Calculated properties

Compound; Symmetry; System; Method; Remark; Result
amorphous gallium-zinc oxide (1:1 Ga:Zn); -; "O atom (of a hydroxyl; neighbours Ga at 1.83 Å (which has 4 O), Zn at 2.00 Å (4 O); H at 1.035 Å; 1.04 Å from the defect) at interstitial H (charge +1; as a hydroxyl; nearest metals Ga at 2.3 Å, Zn at 2.3 Å, Ga at 2.4 Å, Ga at 2.6 Å and Zn at 2.8 Å)"; r2SCAN meta-GGA; "not checked against measurements; a learned potential made the glass; without the cell's charged background, about 0.2 eV higher per unit of positive charge; with the core hole its sign may differ"; "initial-state O 1s core-level binding energy shift relative to the O average in the defect-free film 0.51 eV; change in the atom's initial-state O 1s binding energy on introducing the defect 1.28 eV"
WO(CH3)F3/W(110) adsorption system; -; -; optB88-vdW//rev-vdW-DF2; "the same calculation in rev-vdW-DF2 missed its lab check; some starts fell apart, so it may be short-lived"; ΔE_f (vs. W(s), CH4(g), HF(g), H2O(g), H2(g)) -4.05 eV
ZnO; -; In-vacancy pair (InZn–VZn), charge +1, spin 1, about Cs symmetry, nucleus: Zn with 4 O at 1.93 to 2.02 Å, 2.02 Å from the atom with the most spin, mean of 2 alike; r²SCAN on HSE06 geometries; -; "C_Q(⁶⁷Zn) 11.6 MHz; Voronoi atomic spin population ρ 0.016 electrons"
clean Mo(110); -; "surface Mo atom (bonded to 10 Mo, and to 2 C and Ru of the adsorbate; 0.1 Å below the adsorbate-free surface's top heavy atom) beside the adsorbed product of the step Ru(dmbd)(CO)3 → Ru(dmbd)(CO)2* + CO* (dmbd = 2,3-dimethylbutadiene), adsorbed at an areal density of 0.89/nm²"; RPBE ΔSCF on r²SCAN+rVV10 geometries; "its lab check passed, but had no case like this; the product may have lower forms"; "Mo 3d5/2 BE (vs. E_F, one-point calibration to experiment) 227.47 eV; ΔBE(Mo 3d5/2) vs. the substrate peak -0.43 eV"
m-ZrO2; -; O-site Cl (ClO), charge +2, spin 1/2, on the O site with 3 Zr at a mean 2.09 Å, about C1 symmetry, nucleus: Zr with 6 O at 2.02 to 2.33 Å and 1 Cl at 2.45 Å, 2.33 Å from the atom with the most spin; DD-PBE0 on HSE06 geometries; "this charge is never the stable one; the isotropic part is numerically unsure by about 3 MHz; the isotropic part lacks core polarization"; ⁹¹Zr Fermi contact term A_iso 6.16 MHz
solid Al3(OMe)3Cl6; -; molecular solid crystallizing in P21/c, primitive cell containing 4 formula units; r²SCAN+rVV10//rev-vdW-DF2; "the same calculation in rev-vdW-DF2 missed its lab check on differences between like compounds; melting and decomposition are ignored"; "log10 of the vapor pressure in Pa at 25 °C -3.3; log10 of the vapor pressure in Pa at 75 °C -0.4; log10 of the vapor pressure in Pa at 125 °C 1.8; log10 of the vapor pressure in Pa at 175 °C 3.5; sublimation temperature T_sub at a vapour pressure of 1 mmHg 407 K"
low-density amorphous SiO2 network; -; one Cl2 molecule, at the migration bottleneck of one glass model, inside a ring with 8 Si and 8 O members, centred 2.86 Å from the nearest atom before gas insertion, tightest contact 2.93 Å from guest Cl to host O; rev-vdW-DF2 on r²SCAN+rVV10 geometries; "not checked against measurements; the glass is a bond-switching model"; "E_a for permeation (highest transition state on the easiest route through the glass vs. the free gas) -0.08 eV; percolation barrier for diffusion through the glass, measured from the deepest site 0.41 eV"
perovskite SrTiO3 with 1 Sr replaced by Ba in a supercell of 4 formula units; -; (001) film clamped to the lattice of LaNiO3, space group Cmm2, pseudocubic axes a ≤ b, single domain at 0 K and fixed strain; DFT-LDA; "the same calculation in r2SCAN+rVV10 missed its lab check; for one orientation of the dopants; the cell is polar, so this may be a frozen ferroelectric's response; omits the quantum motion that keeps real SrTiO3 non-polar"; "through-thickness large-signal dielectric constant κ for a ±1 MV/cm field swing 37.4; out-of-plane induced polarization at 1 MV/cm (stiffer sense) 3.11 μC cm⁻²; stored energy density U (E = 1 MV/cm, out of plane, stiffer polarity) 1.54 J/cm³"
aniline adsorbed on Ge(100)-(2×1), with one OH and one H on each dimer, and every OH on the same side of the row; -; coverage 0.78 per nm², intact; rev-vdW-DF2//r²SCAN+rVV10; not checked against measurements; adsorption energy E_ads (negative = exothermic) -0.77 eV
otherwise clean Si0.5Ge0.5(001)-2×1; -; reaction H* + H* → H2(g) (recombinative desorption) at neighbouring atoms of two dimers in one row (Si-H and Si-H), 2.46 nm² cell; RPBE//r²SCAN+rVV10; "not checked against measurements; one random arrangement of the alloy"; "reaction energy ΔE_r to the isolated products 1.40 eV; reaction energy to the adsorbed products, before desorption 1.44 eV; desorption energy of the gaseous product -0.04 eV"
the gas-phase reaction Cu(dmap)2 → Cu(CH3N(CH2)CH2CH(CH3)O) + Hdmap; -; Hdmap: 1-dimethylamino-2-propanol, dmap: 1-dimethylamino-2-propoxide; PBE0-D3(BJ); -; "magnitude of the imaginary frequency at the transition state 285 cm-1; C-H separation at the saddle point for the dissociating bond 1.756 Å; Cu-O separation at the saddle point for the dissociating bond 2.248 Å; O···H distance in the TS geometry (bond making) 1.051 Å"
gaseous GeHFCl⁻; -; singlet, anion of: chlorofluorogermyl radical; ωB97X-D3(BJ); -; "harmonic wavenumber of normal mode 1 of 6 in order of increasing frequency 168 cm-1; harmonic wavenumber of normal mode 2 of 6 in order of increasing frequency 295 cm-1; harmonic wavenumber of normal mode 3 of 6 in order of increasing frequency 550 cm-1; harmonic wavenumber of normal mode 4 of 6 in order of increasing frequency 670 cm-1; harmonic wavenumber of normal mode 5 of 6 in order of increasing frequency 735 cm-1; harmonic wavenumber of normal mode 6 of 6 in order of increasing frequency 1773 cm-1"
isolated system of two neutral rubidium atoms; -; lowest electronic state found, relative to the separated-atom limit; scalar-relativistic LDA; not checked against measurements; "potential energy of interaction with the atoms 1.3 Å apart 69.23 eV; potential energy of interaction with the atoms 1.4 Å apart 49.24 eV; potential energy of interaction with the atoms 1.5 Å apart 35.31 eV; potential energy of interaction with the atoms 1.6 Å apart 25.44 eV; potential energy of interaction with the atoms 1.8 Å apart 13.21 eV; potential energy of interaction with the atoms 2 Å apart 6.787 eV"
initially bare α-Al2O3(0001), after adsorbing 7.3 HCl per nm²; -; 1.37 nm² cell; r²SCAN+rVV10; a rebuilt layer, which a real surface needn't reach; "mean Bader charge of added H bonded to 1 O 0.62 e; average H–O distance for added H with 1 bonded O neighbours 0.974 Å"
AlSb; -; interstitial Cu (Cu_i); r²SCAN+rVV10; "the guest may have taken a host atom's site; this charge state isn't settled"; minimum Cu–Al interatomic distance in charge state -1 2.40 Å
amorphous InGaZnO4; -; "In atom (bonded to 6 O; 3.67 Å from the defect) at an O vacancy (charge 0; the missing O was bonded to 1 In, 1 Ga and 2 Zn; nearest metals In at 1.7 Å, Zn at 1.9 Å, Zn at 2.1 Å, Ga at 2.6 Å and In at 3.3 Å)"; LAK on r²SCAN geometries; "such values missed their lab check, which had only other elements; a learned potential made the glass"; ¹¹⁵In NMR quadrupolar coupling parameter C_Q 210 MHz
aqueous oxidation of the Si-C bond of SiF3-CH3 (a cluster model of a low-k organosilicate) by H2O2 with F⁻; -; 3 additional explicit water molecules, 1 M preassociated etchant, stepwise oxidation; r²SCAN-D4/SMD//B3LYP-D4; this method missed its lab check; "Gibbs energy change ΔG for forming the prereaction complex from the separated reactants at 25 °C 24.7 kJ mol⁻¹; Gibbs energy of activation for TS1 measured from the separated reactants (Si-O formation and H transfer, 25 °C) 33.1 kJ mol⁻¹; ΔG of the adduct intermediate with respect to the separate reactants at 25 °C 20.3 kJ mol⁻¹; Gibbs energy of the second transition state relative to the separated reactants (Si-O forms, C-O forms, Si-C breaks, O-O breaks and H transfer, 25 °C) 80.1 kJ/mol; G_rel of the product complex (25 °C, reference: infinitely separated reactants) -346.2 kJ mol⁻¹"
CsCl-type NiAl(110) / CsCl-type IrAl(110) junction; -; stacking listed from the bottom, up to 2.3% strain, close-packed rows aligned; r2SCAN meta-GGA; an idealized interface; "net areal charge density σ_Bader of the lower NiAl 3.2 e/nm²; net Bader charge per area σ_Bader of the upper IrAl -3.2 e/nm²"
the reaction TiI4* + SiI3* → TiI3* + SiI4* on Si-terminated C49-TiSi2(021) (axes a < c < b); -; -; optB88-vdW//rev-vdW-DF2; "the same calculation in rev-vdW-DF2 missed its lab check; the surface itself rearranges; an adsorbate has partly split; close to its periodic image, so may depend on the cell's size; further bonds break past the saddle; the top lies below the separated reactants or products"; transition-state energy relative to the separately adsorbed reactants 0.56 eV
one Ru atom on free-standing pristine monolayer 1T-TiS2; -; at its deepest site; r²SCAN+rVV10; -; "atom–sheet distance, measured from the sheet's mid-plane 0.94 Å; Bader charge on the Ru atom 0.27 e; local magnetic moment on the Ru atom from Hirshfeld partitioning 0.00 Bohr magnetons; M_tot 0 Bohr magnetons; distance of closest approach between Ru and S atoms 2.27 Å; distance of closest approach between Ru and Ti atoms 2.31 Å"
gas-phase reaction Nb(NtBu)(NEt2)3 → Nb(NtBu)H(NEt2)2 + EtN=CHMe; -; -; transition-state theory on ωB97M-V//PBE0-D3(BJ); "not checked against measurements; the saddle lies below the separated products"; "log10[k∞(200 °C)/s⁻¹] -5.2; log10[k∞(300 °C)/s⁻¹] -2.0; log10[k∞(400 °C)/s⁻¹] 0.2"
CuAuSn; I4/mmm; crystal structure from r2SCAN; HSE06 hybrid DFT; -; "ρλ along the a axis at constant λ 9.20 ×10⁻¹⁶ Ω m²; product of bulk resistivity and electron mean free path for current along c, with constant mean free path 15.9 ×10⁻¹⁶ Ω m²; ratio λ/⟨σ⟩ of mean free path to direction-averaged conductivity (constant λ) 10.7 ×10⁻¹⁶ Ω m²"
SiCl3N(CH3)2 adsorbed on Co/Si-terminated CoSi(100); -; -; optB88-vdW//rev-vdW-DF2; "the same calculation in rev-vdW-DF2 missed its lab check on binding energies; an adsorbed state has a lower form, perhaps behind a barrier"; "harmonic free energy of adsorption at 10 Pa and 200 °C 0.26 eV; harmonic free energy of adsorption at 10 Pa and 300 °C 0.54 eV; harmonic free energy of adsorption at 10 Pa and 400 °C 0.81 eV"
gaseous PtBr4; -; name: platinum tetrabromide; ωB97M-V//ωB97X-D3(BJ); a ground state's spin is unsure; "Br 4p weight in the hole orbital created by vertical ionization 100 %; root-mean-square (RMS) radius of the orbital from which the electron is removed in vertical ionization 2.6 Å"
gas-phase dissociation InMe(acac) → In(acac) + CH3; -; acac: acetylacetonato; r²SCAN-D4//ωB97X-D3(BJ); not checked against measurements; ΔE_diss(0 K) 0.70 eV
a-HfO2 with a surface OH coverage of 6.7 per nm²; -; "reaction Hf(NMe2)4 → HfC8H24N4(H)* (in which the surface's O-H bond parts, with what it took from the surface in brackets; Hf(NMe2)4 = tetrakis(dimethylamido)hafnium) at a full inhibitor layer of acetylacetone (enol) (bound by Hacac + OH* → C5H7O2* + H2O; 3.3 per nm²), lateral cell area: 1.19 nm²"; r²SCAN+rVV10; "not checked against measurements; one patch of a glass that a learned potential made"; "transition-state energy relative to the separated reactants 0.26 eV; barrier height measured from the adsorbed state 1.00 eV; transition-state destabilization by the inhibitor (positive if raised), inhibited minus uninhibited surface at their respective best sites 2.71 eV; reaction energy before product desorption, relative to the separated reactants -0.53 eV"
clean Ir(111); -; "C atom (bonded to 3 H and C; one of 4 alike) of intact adsorbed Si(OEt)4, adsorbed at an areal density of 0.98/nm²"; r²SCAN ΔSCF on r²SCAN+rVV10 geometries; not checked against measurements; "core-level C 1s binding-energy shift (relative to C bonded to 3 H and C in gaseous Si(OEt)4, after adding the adsorbate-free surface's work function) -0.33 eV; initial-state part of the C 1s shift (relative to C bonded to 3 H and C in gaseous Si(OEt)4, after adding the adsorbate-free surface's work function) 1.50 eV; final-state (screening) part of the C 1s shift (relative to C bonded to 3 H and C in gaseous Si(OEt)4, after adding the adsorbate-free surface's work function) -1.83 eV"
Si; -; S-Sn pair (SSi–SnSi), charge 0, atom: S with 3 Si at 2.43 to 2.45 Å and 1 Sn at 2.63 Å, part of the defect; PBEsol ΔSCF on r²SCAN geometries; "such values missed their lab check, which had only other elements; one k-point can split like atoms by about 0.3 eV; less sure, as charge may have moved towards the hole"; ΔE_B(S 2p) relative to S_Si (q = 0) -0.12 eV
the gas-phase ion-pair formation e⁻ + InCl(NMe2) → In(NMe2)⁺ + Cl⁻ + e⁻; -; -; B2GP-PLYP-D3(BJ)//ωB97X-D3(BJ); not checked against measurements; reaction threshold energy from thermochemistry at 0 K 5.72 eV
an isolated pair of neutral Co atoms; -; lowest electronic state found, spin-unrestricted; scalar-relativistic LDA; unlike r2SCAN's; "number of unpaired electrons (n_α − n_β) at r = 0.6 Å 2; number of unpaired electrons (n_α − n_β) at r = 1.4 Å 2; number of unpaired electrons (n_α − n_β) at r = 1.8 Å 4; number of unpaired electrons (n_α − n_β) at r = 2 Å 4"
clean Cu(111); -; "reaction [C8H20NSi]* + HfCp(NMe2)3 → NMe2* + [C8H20NSi]Hf(C5H5)(NMe2)2* (HfCp(NMe2)3 = (cyclopentadienyl)tris(dimethylamido)hafnium) at a full inhibitor layer of butyl(dimethylamino)dimethylsilane (bound by SiMe2(nBu)(NMe2) → SiC8H20N* + ½ H2; 1.3 per nm²), A = 1.48 nm², P = 10 Pa"; transition-state theory on optB88-vdW//r²SCAN+rVV10; "not checked against measurements; a structure isn't fully relaxed; from a constrained structure, not a true saddle; with estimated vibrations"; common logarithm of the forward reaction rate coefficient (per second, from the adsorbed state) at 250 °C -13.3
Ge–Si oxidation reaction between HO2⁻ and the Ge(SiH3)(OH)2–SiH3 molecular cluster model of SiGe in aqueous solution; -; 1 M etchant solution, multistep oxidation mechanism, no additional H₂O modeled explicitly; ωB97M-V/SMD//B3LYP-D4; "this method missed its lab check; with so few waters the separated reactants lie too high, so the etchant seems too reactive; ωB97M-V's barriers for Ge and SiGe are far above those from measured etch rates"; "Δ‡G at 25 °C (greatest increase from the reactants or any preceding local minimum) 36.9 kJ mol⁻¹; common logarithm of the transition-state theory (TST) rate per bond per second in 1 molar etchant at 25 °C 6.3"